According to r²SCAN, Ta<sub>7</sub>Re<sub>4</sub>B<sub>4</sub> in Immm has a formation energy per atom of -0.70 eV atom⁻¹.
At the r2SCAN+rVV10 level, SrHfSnS<sub>4</sub> in Pnma shows a formation energy per atom of -1.64 eV atom⁻¹.